| Formula | Space group | System | Method | Remark | Axial ⁹¹Zr hyperfine coupling b (A∥ = a + 2b) [MHz] |
|---|---|---|---|---|---|
| monoclinic ZrO2 | P21/c | Hf on Zr's site next to interstitial O, charge -1, spin 1/2, about C1 symmetry, nucleus: Zr with 8 O at 2.07 to 2.33 Å, 2.11 Å from the atom with the most spin | DD-PBE0 on HSE06 geometries | this charge is never the stable one; the isotropic part lacks core polarization | 0.34 |